Simulation summary

Calculations on the (11-1) surface of PtP2O7 (P21/c) (ending in O over O (out of 3 O), O, P, PO2, O, 2 O (out of 3 O) and O) with r2SCAN yield an outward shift δz of outer O atoms with respect to mid-slab of -0.37 Å. Calculations on the (100) face of SbOF3 (P-1) (F-terminated, with F and F beneath) with r²SCAN+rVV10 yield an outward shift δz of outer F atoms with respect to mid-slab of 0.00 Å. With r²SCAN+U, we obtain for the (011) face of AgMgNiF6 (C2/c) (F-terminated, with 2 F beneath) an outward shift δz of outer F atoms with respect to mid-slab of -0.06 Å. Calculations on the (111) surface of Au2ZrAl (Fm-3m) (ending in half a plane of Al over Au) with r2SCAN yield an outward shift δz of outer Al atoms with respect to mid-slab of -0.37 Å. Calculations on the (10-11) face of Zr2Ta3Ir (P6_3/mmc) (terminated by half a layer of Ir, with Ta beneath) with r2SCAN yield an outward shift δz of outer Ir atoms with respect to mid-slab of -0.58 Å. Calculations on the (021) surface of Ga3Al (Cmmm) (ending in Ga3Al over Ga3Al) with r2SCAN yield an outward shift δz of outer Ga atoms with respect to mid-slab of -0.07 Å and an outward shift δz of outer Al atoms with respect to mid-slab of -0.23 Å. Calculations on the (10-3) surface of NaInI4 (P21/c) (ending in Na0.5I (out of NaInI4) over Na0.5InI3 (out of NaInI4) and NaInI4) with r²SCAN+rVV10 yield an outward shift δz of outer Na atoms with respect to mid-slab of -0.31 Å. Calculations on the (10-10) face of BiZnF6 (P-31c) (ZnF2-terminated, with 2 F beneath) with r2SCAN yield an outward shift δz of outer Zn atoms with respect to mid-slab of -0.83 Å and an outward shift δz of outer F atoms with respect to mid-slab of 0.05 Å.